BiVZr2 (space group I4/mcm) was studied in DFT (r2SCAN), where its total magnetic moment per atom equals 0.00 μ_B/atom.
Rh2WO6 (space group P42/mnm) was studied in hybrid DFT (HSE06), where its calculated direct band gap equals 1.34 eV and its calculated band gap with SOC equals 1.21 eV.
Within DFT (r2SCAN), Ba2NiO4Pd (space group P21/m) is found to have a volume per atom of 17.4 Å3/atom.
Within r2SCAN+rVV10, Cr2GeTe3 (space group P21/m) (remark: the magnetic order is undecided) is found to have a maximum magnetic moment on an individual atom of 3.50 μ_B, a volume magnetization μ_0M of 0.50 T, an unsigned degree of spin polarisation at E_F of 83 % and an energy by which FM order is favored over the best competing order of 0.0 meV per magnetic atom.